Simulation summary

r2SCAN+U predicts that Ca2MnSbO6 (space group P2_1/m) has a net magnetic moment μ of 0.00 μB/atom.